Relaxed structures from a DFT study of the etch step (*Ge)2(*GeH)Ge(OH) + HF(g) + H2O(g) → (*Ge)2GeF(OH) + *GeH2 + H2O(g) (HF breaking the Ge-Ge dimer bond, with H2O as the proton's relay) on Ge(100)-(2×1), with one OH and one H on each dimer, and every OH on the same side of the row

They can include metastable forms, forms that only their symmetry keeps from distorting, and reference structures, such as a clean host or a free molecule. Many lattices were held, and may come from another functional. Learned potentials proposed many of the starting structures, and made any amorphous part.

A slab (1 F, 56 Ge, 27 H and 5 O atoms), relaxed in r2SCAN+rVV10 with the first 32 atoms held:
89
Lattice="11.3135 0 0 0 11.3135 0 0 0 27.5" pbc="T T F"
H 3.679 0.85 6.012
H 9.329 0.845 6
H 4.81 1.982 6.005
H 10.466 1.981 6.005
H 0.845 3.673 6
H 6.507 3.678 6.012
H 1.98 4.81 6.005
H 7.639 4.811 6.005
H 3.673 6.502 6
H 9.335 6.507 6.012
H 4.809 7.637 6.005
H 10.467 7.639 6.005
H 0.85 9.335 6.012
H 6.502 9.33 6
H 1.982 10.467 6.005
H 7.637 10.466 6.005
Ge 2.828 0 6.94
Ge 8.485 0 6.94
Ge 0 2.828 6.94
Ge 5.657 2.828 6.94
Ge 2.828 5.657 6.94
Ge 8.485 5.657 6.94
Ge 0 8.485 6.94
Ge 5.657 8.485 6.94
Ge 1.414 1.414 8.354
Ge 7.071 1.414 8.354
Ge 4.243 4.243 8.354
Ge 9.899 4.243 8.354
Ge 1.414 7.071 8.354
Ge 7.071 7.071 8.354
Ge 4.243 9.899 8.354
Ge 9.899 9.899 8.354
Ge 11.29 0.02 9.764
Ge 2.813 2.849 9.766
Ge 8.497 2.806 9.769
Ge 0.026 5.641 9.765
Ge 5.634 5.676 9.765
Ge 2.843 8.459 9.767
Ge 8.467 8.506 9.764
Ge 5.682 11.299 9.765
Ge 4.258 1.427 11.106
Ge 7.057 4.235 11.109
Ge 9.909 7.08 11.101
Ge 1.408 9.894 11.1
Ge 9.893 1.408 11.257
Ge 1.421 4.246 11.257
Ge 4.237 7.063 11.262
Ge 7.076 9.903 11.258
Ge 8.504 5.642 12.446
Ge 2.862 11.287 12.443
Ge 5.64 2.846 12.52
Ge 11.305 8.497 12.501
Ge 8.479 0.004 12.737
Ge 0.003 2.826 12.694
Ge 2.834 5.646 12.742
Ge 5.656 8.486 12.703
Ge 1.511 1.335 13.944
Ge 9.832 4.299 14.01
Ge 7.144 6.984 13.965
Ge 1.349 7.147 14.035
Ge 4.188 9.97 14.032
Ge 6.99 1.487 14.05
Ge 4.304 4.181 14.12
Ge 9.957 9.84 14.078
Ge 0.585 10.809 15.242
Ge 5.14 0.509 15.322
Ge 3.33 2.258 15.298
Ge 7.991 3.335 15.299
Ge 6.249 5.152 15.302
Ge 10.787 6.168 15.266
Ge 8.986 7.927 15.269
Ge 2.328 9.001 15.295
H 8.418 2.965 16.73
H 11.144 5.782 16.734
H 5.506 0.12 16.77
H 2.678 8.66 16.76
O 0.344 0.221 16.888
O 2.736 2.642 16.95
O 6.014 5.88 16.923
O 8.527 8.352 16.956
H 2.058 1.996 17.2
H 7.861 7.729 17.285
H 11.162 10.95 17.474
H 6.022 5.198 17.619
H 9.542 5.37 17.889
O 8.925 5.388 18.633
F 6.822 3.988 18.743
H 7.66 4.457 18.71
H 9.468 5.495 19.421

A slab (1 F, 56 Ge, 27 H and 5 O atoms), relaxed in r2SCAN+rVV10 with the first 32 atoms held:
89
Lattice="11.3135 0 0 0 11.3135 0 0 0 27.5" pbc="T T F"
H 3.679 0.85 6.012
H 9.329 0.845 6
H 4.81 1.982 6.005
H 10.466 1.981 6.005
H 0.845 3.673 6
H 6.507 3.678 6.012
H 1.98 4.81 6.005
H 7.639 4.811 6.005
H 3.673 6.502 6
H 9.335 6.507 6.012
H 4.809 7.637 6.005
H 10.467 7.639 6.005
H 0.85 9.335 6.012
H 6.502 9.33 6
H 1.982 10.467 6.005
H 7.637 10.466 6.005
Ge 2.828 0 6.94
Ge 8.485 0 6.94
Ge 0 2.828 6.94
Ge 5.657 2.828 6.94
Ge 2.828 5.657 6.94
Ge 8.485 5.657 6.94
Ge 0 8.485 6.94
Ge 5.657 8.485 6.94
Ge 1.414 1.414 8.354
Ge 7.071 1.414 8.354
Ge 4.243 4.243 8.354
Ge 9.899 4.243 8.354
Ge 1.414 7.071 8.354
Ge 7.071 7.071 8.354
Ge 4.243 9.899 8.354
Ge 9.899 9.899 8.354
Ge 11.29 0.025 9.764
Ge 2.829 2.843 9.766
Ge 8.505 2.81 9.771
Ge 0.001 5.646 9.762
Ge 5.631 5.684 9.766
Ge 2.849 8.465 9.766
Ge 8.47 8.485 9.768
Ge 5.672 11.306 9.759
Ge 4.273 1.433 11.136
Ge 7.069 4.254 11.105
Ge 9.875 7.045 11.149
Ge 1.415 9.903 11.094
Ge 1.412 4.246 11.207
Ge 7.064 9.894 11.214
Ge 9.898 1.417 11.264
Ge 4.243 7.074 11.268
Ge 5.704 2.857 12.531
Ge 0.003 8.485 12.469
Ge 2.845 11.307 12.467
Ge 8.449 5.619 12.554
Ge 0.021 2.86 12.681
Ge 2.786 5.656 12.682
Ge 5.661 8.521 12.704
Ge 8.454 11.291 12.678
Ge 1.482 1.348 13.98
Ge 7.023 1.449 14.044
Ge 4.227 4.146 14
Ge 1.337 7.146 14.024
Ge 7.175 7.097 14.047
Ge 9.966 9.848 13.993
Ge 4.171 9.978 14.043
Ge 9.864 4.288 14.055
Ge 0.545 10.789 15.228
Ge 5.148 0.511 15.319
Ge 3.337 2.264 15.292
Ge 5.557 5.745 15.258
Ge 10.818 6.164 15.312
Ge 9.097 7.993 15.319
Ge 2.306 9.005 15.286
Ge 8.653 2.651 15.394
H 9.708 1.605 15.786
O 4.51 6.935 16.086
H 8.062 3.212 16.683
F 6.268 4.885 16.664
H 3.877 6.501 16.674
H 5.511 0.139 16.773
H 11.229 5.814 16.758
H 2.585 8.71 16.774
O 0.202 0.069 16.902
O 2.837 2.808 16.933
O 8.8 8.606 16.972
H 2.151 2.222 17.278
H 10.879 10.807 17.346
H 8.602 7.827 17.529
H 7.593 5.559 17.567
O 8.393 6.014 17.886
H 8.643 5.566 18.697

A slab (1 F, 56 Ge, 27 H and 5 O atoms), relaxed in r2SCAN+rVV10 with the first 32 atoms held:
89
Lattice="11.3135 0 0 0 11.3135 0 0 0 27.5" pbc="T T F"
H 3.679 0.85 6.012
H 9.329 0.845 6
H 4.81 1.982 6.005
H 10.466 1.981 6.005
H 0.845 3.673 6
H 6.507 3.678 6.012
H 1.98 4.81 6.005
H 7.639 4.811 6.005
H 3.673 6.502 6
H 9.335 6.507 6.012
H 4.809 7.637 6.005
H 10.467 7.639 6.005
H 0.85 9.335 6.012
H 6.502 9.33 6
H 1.982 10.467 6.005
H 7.637 10.466 6.005
Ge 2.828 0 6.94
Ge 8.485 0 6.94
Ge 0 2.828 6.94
Ge 5.657 2.828 6.94
Ge 2.828 5.657 6.94
Ge 8.485 5.657 6.94
Ge 0 8.485 6.94
Ge 5.657 8.485 6.94
Ge 1.414 1.414 8.354
Ge 7.071 1.414 8.354
Ge 4.243 4.243 8.354
Ge 9.899 4.243 8.354
Ge 1.414 7.071 8.354
Ge 7.071 7.071 8.354
Ge 4.243 9.899 8.354
Ge 9.899 9.899 8.354
Ge 11.295 0.022 9.766
Ge 2.805 2.847 9.766
Ge 8.515 2.814 9.762
Ge 0.008 5.634 9.763
Ge 5.637 5.683 9.766
Ge 2.856 8.476 9.767
Ge 8.462 8.504 9.769
Ge 5.671 11.282 9.763
Ge 4.227 1.393 11.097
Ge 7.091 4.259 11.093
Ge 9.882 7.059 11.109
Ge 1.429 9.916 11.108
Ge 9.903 1.417 11.258
Ge 1.399 4.238 11.251
Ge 4.259 7.093 11.261
Ge 7.06 9.889 11.265
Ge 5.699 2.788 12.41
Ge 0.028 8.461 12.437
Ge 2.815 0.018 12.528
Ge 8.455 5.677 12.525
Ge 11.304 2.833 12.737
Ge 2.821 5.672 12.671
Ge 8.481 11.309 12.695
Ge 5.659 8.489 12.771
Ge 4.332 4.159 13.874
Ge 9.97 9.799 13.939
Ge 7.009 1.477 14.02
Ge 9.818 4.321 14.041
Ge 1.353 7.133 14.02
Ge 1.459 1.372 14.106
Ge 7.131 7.022 14.143
Ge 4.172 9.986 14.074
Ge 3.432 2.352 15.22
Ge 6.151 5.041 15.239
Ge 5.154 0.535 15.312
Ge 7.974 3.322 15.298
Ge 10.828 6.158 15.304
Ge 9.097 7.96 15.298
Ge 2.28 9.015 15.285
Ge 0.467 10.76 15.269
F 6.285 9.056 16.568
H 5.494 0.274 16.791
H 8.304 2.957 16.754
O 3.291 3.184 16.842
H 11.216 5.797 16.753
H 2.574 8.645 16.765
O 5.46 5.243 16.924
O 11.249 11.14 16.943
O 8.921 8.554 16.982
H 4.759 4.575 17.053
H 7.998 8.853 17.083
H 5.702 8.456 17.151
H 10.578 10.496 17.217
H 2.956 2.606 17.538
H 5.102 6.67 17.58
H 4.004 7.782 17.767
O 4.939 7.597 17.921

A slab (1 F, 56 Ge, 27 H and 5 O atoms), relaxed in r2SCAN+rVV10 with the first 32 atoms held:
89
Lattice="11.3135 0 0 0 11.3135 0 0 0 27.5" pbc="T T F"
H 3.679 0.85 6.012
H 9.329 0.845 6
H 4.81 1.982 6.005
H 10.466 1.981 6.005
H 0.845 3.673 6
H 6.507 3.678 6.012
H 1.98 4.81 6.005
H 7.639 4.811 6.005
H 3.673 6.502 6
H 9.335 6.507 6.012
H 4.809 7.637 6.005
H 10.467 7.639 6.005
H 0.85 9.335 6.012
H 6.502 9.33 6
H 1.982 10.467 6.005
H 7.637 10.466 6.005
Ge 2.828 0 6.94
Ge 8.485 0 6.94
Ge 0 2.828 6.94
Ge 5.657 2.828 6.94
Ge 2.828 5.657 6.94
Ge 8.485 5.657 6.94
Ge 0 8.485 6.94
Ge 5.657 8.485 6.94
Ge 1.414 1.414 8.354
Ge 7.071 1.414 8.354
Ge 4.243 4.243 8.354
Ge 9.899 4.243 8.354
Ge 1.414 7.071 8.354
Ge 7.071 7.071 8.354
Ge 4.243 9.899 8.354
Ge 9.899 9.899 8.354
Ge 11.294 0.022 9.764
Ge 8.515 2.813 9.764
Ge 2.805 2.85 9.764
Ge 0.011 5.633 9.766
Ge 5.637 5.681 9.764
Ge 2.852 8.476 9.767
Ge 8.465 8.502 9.768
Ge 5.673 11.282 9.763
Ge 4.231 1.4 11.092
Ge 7.093 4.263 11.095
Ge 9.89 7.063 11.112
Ge 1.424 9.917 11.107
Ge 9.904 1.415 11.258
Ge 1.405 4.238 11.256
Ge 4.255 7.087 11.256
Ge 7.063 9.884 11.261
Ge 5.699 2.794 12.413
Ge 0.029 8.464 12.449
Ge 2.818 0.021 12.513
Ge 8.462 5.681 12.522
Ge 11.311 2.827 12.735
Ge 2.822 5.673 12.682
Ge 8.487 11.302 12.697
Ge 5.651 8.489 12.757
Ge 4.33 4.156 13.891
Ge 7.007 1.466 14.011
Ge 9.827 4.317 14.032
Ge 1.358 7.14 14.03
Ge 9.987 9.814 13.962
Ge 1.466 1.363 14.101
Ge 7.122 7.025 14.128
Ge 4.159 9.979 14.051
Ge 3.436 2.338 15.229
Ge 6.169 5.036 15.226
Ge 5.155 0.513 15.297
Ge 7.982 3.312 15.279
Ge 10.817 6.163 15.294
Ge 9.079 7.978 15.289
Ge 2.313 8.997 15.31
Ge 0.507 10.747 15.284
F 5.68 8.731 16.334
H 8.304 2.961 16.742
H 5.515 0.22 16.768
H 11.19 5.805 16.751
H 2.663 8.617 16.765
O 3.283 3.154 16.858
O 5.555 5.263 16.943
O 8.904 8.655 16.951
O 11.286 11.171 16.951
H 4.8 4.672 17.107
H 6.007 8.234 17.099
H 10.588 10.558 17.226
H 2.877 2.586 17.522
H 8.283 8.133 17.483
H 6.164 6.432 17.838
O 6.589 7.285 18.155
H 6.282 7.439 19.053

A slab (1 F, 56 Ge, 27 H and 5 O atoms), relaxed in r2SCAN+rVV10 with the first 32 atoms held:
89
Lattice="11.3135 0 0 0 11.3135 0 0 0 27.5" pbc="T T F"
H 3.679 0.85 6.012
H 9.329 0.845 6
H 4.81 1.982 6.005
H 10.466 1.981 6.005
H 0.845 3.673 6
H 6.507 3.678 6.012
H 1.98 4.81 6.005
H 7.639 4.811 6.005
H 3.673 6.502 6
H 9.335 6.507 6.012
H 4.809 7.637 6.005
H 10.467 7.639 6.005
H 0.85 9.335 6.012
H 6.502 9.33 6
H 1.982 10.467 6.005
H 7.637 10.466 6.005
Ge 2.828 0 6.94
Ge 8.485 0 6.94
Ge 0 2.828 6.94
Ge 5.657 2.828 6.94
Ge 2.828 5.657 6.94
Ge 8.485 5.657 6.94
Ge 0 8.485 6.94
Ge 5.657 8.485 6.94
Ge 1.414 1.414 8.354
Ge 7.071 1.414 8.354
Ge 4.243 4.243 8.354
Ge 9.899 4.243 8.354
Ge 1.414 7.071 8.354
Ge 7.071 7.071 8.354
Ge 4.243 9.899 8.354
Ge 9.899 9.899 8.354
Ge 11.294 0.024 9.766
Ge 2.806 2.846 9.766
Ge 8.514 2.813 9.761
Ge 0.01 5.634 9.764
Ge 5.636 5.684 9.765
Ge 2.854 8.476 9.766
Ge 8.463 8.503 9.769
Ge 5.674 11.281 9.762
Ge 4.232 1.393 11.094
Ge 7.09 4.259 11.091
Ge 9.885 7.06 11.11
Ge 1.426 9.915 11.107
Ge 9.902 1.418 11.258
Ge 1.403 4.239 11.252
Ge 4.257 7.092 11.26
Ge 7.062 9.889 11.265
Ge 5.699 2.79 12.409
Ge 0.026 8.464 12.442
Ge 2.822 0.014 12.52
Ge 8.456 5.677 12.521
Ge 11.305 2.834 12.733
Ge 2.826 5.67 12.675
Ge 8.483 11.308 12.699
Ge 5.661 8.488 12.767
Ge 4.334 4.156 13.88
Ge 7.007 1.476 14.015
Ge 9.82 4.322 14.038
Ge 1.354 7.132 14.018
Ge 9.973 9.803 13.953
Ge 1.465 1.37 14.09
Ge 7.134 7.021 14.139
Ge 4.176 9.985 14.072
Ge 3.429 2.346 15.219
Ge 6.154 5.041 15.239
Ge 5.154 0.534 15.309
Ge 7.974 3.321 15.292
Ge 10.829 6.159 15.303
Ge 9.095 7.958 15.305
Ge 2.287 9.011 15.283
Ge 0.485 10.766 15.263
F 6.282 9.05 16.538
H 8.307 2.953 16.747
H 5.502 0.273 16.786
O 3.27 3.175 16.84
H 11.215 5.791 16.752
H 2.577 8.643 16.765
O 5.466 5.238 16.928
O 11.291 11.19 16.935
O 8.907 8.527 16.994
H 4.763 4.574 17.06
H 5.699 8.451 17.125
H 7.987 8.839 17.084
H 10.625 10.559 17.244
H 2.914 2.599 17.526
H 5.105 6.666 17.568
H 4.005 7.782 17.73
O 4.938 7.599 17.897

A slab (1 F, 56 Ge, 27 H and 5 O atoms), relaxed in r2SCAN+rVV10 with the first 32 atoms held:
89
Lattice="11.3135 0 0 0 11.3135 0 0 0 27.5" pbc="T T F"
H 3.679 0.85 6.012
H 9.329 0.845 6
H 4.81 1.982 6.005
H 10.466 1.981 6.005
H 0.845 3.673 6
H 6.507 3.678 6.012
H 1.98 4.81 6.005
H 7.639 4.811 6.005
H 3.673 6.502 6
H 9.335 6.507 6.012
H 4.809 7.637 6.005
H 10.467 7.639 6.005
H 0.85 9.335 6.012
H 6.502 9.33 6
H 1.982 10.467 6.005
H 7.637 10.466 6.005
Ge 2.828 0 6.94
Ge 8.485 0 6.94
Ge 0 2.828 6.94
Ge 5.657 2.828 6.94
Ge 2.828 5.657 6.94
Ge 8.485 5.657 6.94
Ge 0 8.485 6.94
Ge 5.657 8.485 6.94
Ge 1.414 1.414 8.354
Ge 7.071 1.414 8.354
Ge 4.243 4.243 8.354
Ge 9.899 4.243 8.354
Ge 1.414 7.071 8.354
Ge 7.071 7.071 8.354
Ge 4.243 9.899 8.354
Ge 9.899 9.899 8.354
Ge 11.292 0.025 9.764
Ge 2.804 2.848 9.766
Ge 8.514 2.817 9.765
Ge 0.008 5.631 9.765
Ge 5.638 5.682 9.764
Ge 2.855 8.475 9.765
Ge 8.464 8.503 9.768
Ge 5.673 11.281 9.762
Ge 4.231 1.395 11.092
Ge 7.094 4.266 11.099
Ge 9.884 7.06 11.111
Ge 1.424 9.915 11.099
Ge 9.903 1.42 11.26
Ge 1.399 4.235 11.255
Ge 4.256 7.085 11.255
Ge 7.064 9.89 11.263
Ge 5.705 2.786 12.407
Ge 0.034 8.458 12.434
Ge 2.812 0.019 12.512
Ge 8.461 5.684 12.537
Ge 11.303 2.832 12.745
Ge 2.822 5.668 12.672
Ge 8.488 11.309 12.697
Ge 5.662 8.483 12.755
Ge 4.332 4.148 13.871
Ge 9.991 9.81 13.937
Ge 7.016 1.479 14.018
Ge 1.355 7.131 14.015
Ge 4.16 9.974 14.041
Ge 1.456 1.354 14.104
Ge 9.825 4.328 14.057
Ge 7.134 7.032 14.156
Ge 3.424 2.338 15.216
Ge 6.132 5.053 15.241
Ge 5.155 0.517 15.286
Ge 7.966 3.336 15.301
Ge 10.835 6.167 15.312
Ge 9.115 7.994 15.304
Ge 2.31 8.984 15.297
Ge 0.499 10.731 15.283
H 11.269 5.81 16.745
H 2.673 8.603 16.749
H 5.515 0.194 16.755
H 8.293 2.952 16.757
O 3.257 3.172 16.832
O 5.394 5.261 16.908
O 8.978 8.745 16.931
O 11.25 11.112 16.945
H 4.616 4.676 16.98
H 10.555 10.479 17.19
H 2.832 2.625 17.503
H 8.875 8.019 17.573
F 8.834 6.242 17.944
H 6.303 5.124 18.228
H 8.085 5.77 18.419
O 6.965 5.107 18.981
H 7.162 4.179 19.144

A slab (1 F, 56 Ge, 27 H and 5 O atoms), relaxed in r2SCAN+rVV10 with the first 32 atoms held:
89
Lattice="11.3135 0 0 0 11.3135 0 0 0 27.5" pbc="T T F"
H 3.679 0.85 6.012
H 9.329 0.845 6
H 4.81 1.982 6.005
H 10.466 1.981 6.005
H 0.845 3.673 6
H 6.507 3.678 6.012
H 1.98 4.81 6.005
H 7.639 4.811 6.005
H 3.673 6.502 6
H 9.335 6.507 6.012
H 4.809 7.637 6.005
H 10.467 7.639 6.005
H 0.85 9.335 6.012
H 6.502 9.33 6
H 1.982 10.467 6.005
H 7.637 10.466 6.005
Ge 2.828 0 6.94
Ge 8.485 0 6.94
Ge 0 2.828 6.94
Ge 5.657 2.828 6.94
Ge 2.828 5.657 6.94
Ge 8.485 5.657 6.94
Ge 0 8.485 6.94
Ge 5.657 8.485 6.94
Ge 1.414 1.414 8.354
Ge 7.071 1.414 8.354
Ge 4.243 4.243 8.354
Ge 9.899 4.243 8.354
Ge 1.414 7.071 8.354
Ge 7.071 7.071 8.354
Ge 4.243 9.899 8.354
Ge 9.899 9.899 8.354
Ge 11.292 0.021 9.766
Ge 8.498 2.81 9.765
Ge 2.805 2.852 9.767
Ge 0.019 5.643 9.763
Ge 5.636 5.677 9.767
Ge 2.851 8.456 9.761
Ge 8.466 8.506 9.77
Ge 5.685 11.292 9.759
Ge 4.253 1.413 11.088
Ge 7.068 4.243 11.11
Ge 9.905 7.076 11.11
Ge 1.411 9.884 11.09
Ge 9.887 1.413 11.255
Ge 1.408 4.252 11.257
Ge 4.244 7.067 11.264
Ge 7.072 9.903 11.264
Ge 2.864 11.274 12.434
Ge 5.65 2.824 12.483
Ge 8.498 5.65 12.476
Ge 0.004 8.491 12.494
Ge 8.482 0.007 12.735
Ge 11.293 2.84 12.703
Ge 2.815 5.663 12.728
Ge 5.662 8.483 12.72
Ge 1.492 1.322 13.919
Ge 6.991 1.495 14.047
Ge 4.284 4.162 14.033
Ge 7.159 7.009 14.01
Ge 4.183 9.957 14.037
Ge 9.822 4.317 14.053
Ge 1.342 7.145 14.05
Ge 9.963 9.834 14.054
Ge 3.337 2.234 15.224
Ge 6.179 5.135 15.234
Ge 0.579 10.805 15.234
Ge 5.145 0.494 15.309
Ge 7.956 3.354 15.323
Ge 10.801 6.177 15.316
Ge 9.022 7.946 15.311
Ge 2.327 8.997 15.304
H 5.484 0.144 16.772
H 8.312 2.994 16.775
H 11.167 5.8 16.771
F 5.897 8.191 16.84
H 2.686 8.653 16.768
O 0.336 0.26 16.861
O 2.737 2.673 16.896
O 5.661 5.766 16.875
H 5.784 7.196 16.902
O 3.02 5.33 16.973
H 4.697 5.567 17.012
O 8.638 8.401 16.994
H 2.005 2.088 17.144
H 2.777 4.379 17.086
H 7.668 8.424 17.101
H 11.16 11.005 17.468
H 2.486 5.828 17.598

A slab (1 F, 56 Ge, 25 H and 4 O atoms), relaxed in r2SCAN+rVV10 with the first 32 atoms held:
86
Lattice="11.3135 0 0 0 11.3135 0 0 0 27.5" pbc="T T F"
H 3.679 0.85 6.012
H 9.329 0.845 6
H 4.81 1.982 6.005
H 10.466 1.981 6.005
H 0.845 3.673 6
H 6.507 3.678 6.012
H 1.98 4.81 6.005
H 7.639 4.811 6.005
H 3.673 6.502 6
H 9.335 6.507 6.012
H 4.809 7.637 6.005
H 10.467 7.639 6.005
H 0.85 9.335 6.012
H 6.502 9.33 6
H 1.982 10.467 6.005
H 7.637 10.466 6.005
Ge 2.828 0 6.94
Ge 8.485 0 6.94
Ge 0 2.828 6.94
Ge 5.657 2.828 6.94
Ge 2.828 5.657 6.94
Ge 8.485 5.657 6.94
Ge 0 8.485 6.94
Ge 5.657 8.485 6.94
Ge 1.414 1.414 8.354
Ge 7.071 1.414 8.354
Ge 4.243 4.243 8.354
Ge 9.899 4.243 8.354
Ge 1.414 7.071 8.354
Ge 7.071 7.071 8.354
Ge 4.243 9.899 8.354
Ge 9.899 9.899 8.354
Ge 11.29 0.022 9.764
Ge 2.829 2.843 9.767
Ge 8.504 2.807 9.77
Ge 0.005 5.647 9.763
Ge 5.63 5.682 9.766
Ge 2.848 8.46 9.764
Ge 8.471 8.486 9.769
Ge 5.673 11.311 9.758
Ge 4.279 1.438 11.138
Ge 7.063 4.247 11.104
Ge 9.882 7.048 11.149
Ge 1.414 9.897 11.093
Ge 1.418 4.249 11.213
Ge 7.067 9.901 11.21
Ge 9.897 1.411 11.262
Ge 4.239 7.07 11.268
Ge 5.701 2.86 12.548
Ge 8.455 5.608 12.537
Ge 0.003 8.487 12.483
Ge 2.855 11.298 12.453
Ge 0.022 2.855 12.672
Ge 2.797 5.648 12.702
Ge 5.658 8.526 12.686
Ge 8.455 11.29 12.687
Ge 1.491 1.342 13.953
Ge 4.241 4.149 14.044
Ge 9.859 4.273 14.044
Ge 1.341 7.144 14.034
Ge 7.155 7.08 14.004
Ge 9.964 9.849 14.019
Ge 4.175 9.973 14.036
Ge 7.026 1.45 14.054
Ge 0.569 10.795 15.225
Ge 5.147 0.503 15.317
Ge 3.329 2.245 15.295
Ge 5.594 5.745 15.3
Ge 10.807 6.154 15.298
Ge 9.059 7.965 15.284
Ge 2.317 9.001 15.291
Ge 8.652 2.656 15.409
H 9.705 1.607 15.801
O 4.536 6.943 16.109
H 8.065 3.25 16.684
F 6.414 4.988 16.668
H 5.499 0.129 16.773
H 11.167 5.811 16.762
H 4.001 6.53 16.799
H 2.597 8.725 16.781
O 0.3 0.129 16.894
O 2.793 2.727 16.942
O 8.698 8.563 16.946
H 2.103 2.122 17.249
H 11.052 10.859 17.421
H 8.222 7.905 17.466

A slab (1 F, 56 Ge, 25 H and 4 O atoms), relaxed in r2SCAN+rVV10 with the first 32 atoms held:
86
Lattice="11.3135 0 0 0 11.3135 0 0 0 27.5" pbc="T T F"
H 3.678 0.85 6.012
H 9.329 0.845 6
H 4.81 1.982 6.005
H 10.466 1.981 6.005
H 0.845 3.673 6
H 6.507 3.678 6.011
H 1.98 4.81 6.005
H 7.639 4.81 6.005
H 3.673 6.502 6
H 9.335 6.507 6.012
H 4.809 7.638 6.005
H 10.467 7.639 6.005
H 0.85 9.335 6.012
H 6.502 9.33 6
H 1.982 10.467 6.005
H 7.637 10.466 6.005
Ge 2.828 0 6.94
Ge 8.485 0 6.94
Ge 0 2.828 6.94
Ge 5.657 2.828 6.94
Ge 2.828 5.657 6.94
Ge 8.485 5.657 6.94
Ge 0 8.485 6.94
Ge 5.657 8.485 6.94
Ge 1.414 1.414 8.354
Ge 7.071 1.414 8.354
Ge 4.243 4.243 8.354
Ge 9.899 4.243 8.354
Ge 1.414 7.071 8.354
Ge 7.071 7.071 8.354
Ge 4.243 9.899 8.354
Ge 9.899 9.899 8.354
Ge 11.289 0.024 9.766
Ge 2.828 2.844 9.768
Ge 8.505 2.807 9.77
Ge 0.004 5.646 9.763
Ge 5.631 5.683 9.766
Ge 2.848 8.463 9.765
Ge 8.47 8.486 9.77
Ge 5.671 11.311 9.758
Ge 4.275 1.437 11.14
Ge 7.066 4.249 11.103
Ge 9.88 7.046 11.149
Ge 1.415 9.901 11.096
Ge 1.416 4.25 11.214
Ge 7.066 9.903 11.21
Ge 9.898 1.414 11.266
Ge 4.241 7.073 11.267
Ge 5.707 2.858 12.542
Ge 8.454 5.611 12.542
Ge 0.005 8.483 12.478
Ge 2.846 11.307 12.464
Ge 0.022 2.858 12.68
Ge 2.797 5.651 12.698
Ge 5.657 8.53 12.687
Ge 8.454 11.292 12.686
Ge 1.485 1.348 13.976
Ge 4.246 4.151 14.028
Ge 1.342 7.144 14.034
Ge 7.154 7.087 14.009
Ge 9.968 9.847 14.008
Ge 4.173 9.978 14.038
Ge 7.028 1.453 14.056
Ge 9.856 4.278 14.051
Ge 0.559 10.788 15.231
Ge 5.147 0.508 15.319
Ge 3.336 2.263 15.295
Ge 5.599 5.736 15.295
Ge 10.809 6.157 15.303
Ge 9.063 7.973 15.284
Ge 2.316 9.001 15.292
Ge 8.66 2.65 15.414
H 9.719 1.595 15.776
O 4.54 6.918 16.127
F 6.432 4.957 16.643
H 8.09 3.221 16.706
H 5.505 0.13 16.772
H 11.173 5.814 16.765
H 3.978 6.484 16.782
H 2.599 8.719 16.781
O 0.254 0.081 16.908
O 2.827 2.806 16.932
O 8.717 8.594 16.941
H 2.167 2.2 17.294
H 10.967 10.812 17.391
H 8.25 7.942 17.477

A slab (1 F, 56 Ge, 25 H and 4 O atoms), relaxed in r2SCAN+rVV10 with the first 32 atoms held:
86
Lattice="11.3135 0 0 0 11.3135 0 0 0 27.5" pbc="T T F"
H 3.679 0.85 6.012
H 9.329 0.845 6
H 4.81 1.982 6.005
H 10.466 1.981 6.005
H 0.845 3.673 6
H 6.507 3.678 6.012
H 1.98 4.81 6.005
H 7.639 4.811 6.005
H 3.673 6.502 6
H 9.335 6.507 6.012
H 4.809 7.637 6.005
H 10.467 7.639 6.005
H 0.85 9.335 6.012
H 6.502 9.33 6
H 1.982 10.467 6.005
H 7.637 10.466 6.005
Ge 2.828 0 6.94
Ge 8.485 0 6.94
Ge 0 2.828 6.94
Ge 5.657 2.828 6.94
Ge 2.828 5.657 6.94
Ge 8.485 5.657 6.94
Ge 0 8.485 6.94
Ge 5.657 8.485 6.94
Ge 1.414 1.414 8.354
Ge 7.071 1.414 8.354
Ge 4.243 4.243 8.354
Ge 9.899 4.243 8.354
Ge 1.414 7.071 8.354
Ge 7.071 7.071 8.354
Ge 4.243 9.899 8.354
Ge 9.899 9.899 8.354
Ge 11.29 0.024 9.764
Ge 2.828 2.844 9.769
Ge 8.507 2.806 9.768
Ge 0.004 5.645 9.762
Ge 5.631 5.682 9.766
Ge 2.848 8.463 9.765
Ge 8.471 8.485 9.769
Ge 5.671 11.31 9.758
Ge 4.273 1.435 11.14
Ge 7.066 4.246 11.1
Ge 9.88 7.044 11.146
Ge 1.415 9.902 11.095
Ge 1.415 4.248 11.214
Ge 7.065 9.9 11.208
Ge 9.898 1.413 11.264
Ge 4.24 7.071 11.266
Ge 5.706 2.856 12.539
Ge 8.451 5.61 12.537
Ge 0.007 8.481 12.472
Ge 2.843 11.308 12.469
Ge 0.021 2.856 12.68
Ge 2.797 5.649 12.697
Ge 5.653 8.529 12.687
Ge 8.453 11.292 12.682
Ge 1.48 1.347 13.985
Ge 4.248 4.152 14.025
Ge 9.852 4.276 14.045
Ge 1.342 7.143 14.033
Ge 7.149 7.084 14.006
Ge 9.966 9.843 13.996
Ge 4.17 9.977 14.041
Ge 7.027 1.451 14.054
Ge 0.548 10.782 15.232
Ge 5.146 0.508 15.32
Ge 3.338 2.267 15.293
Ge 5.591 5.741 15.298
Ge 10.804 6.155 15.295
Ge 9.061 7.971 15.272
Ge 2.312 9.001 15.293
Ge 8.654 2.654 15.412
H 9.712 1.605 15.793
O 4.526 6.929 16.115
H 8.072 3.24 16.693
F 6.41 4.971 16.659
H 5.505 0.133 16.773
H 11.166 5.812 16.759
H 3.975 6.502 16.783
H 2.594 8.718 16.782
O 0.219 0.053 16.911
O 2.846 2.827 16.93
O 8.715 8.595 16.929
H 2.204 2.217 17.316
H 10.91 10.787 17.368
H 8.267 7.937 17.474
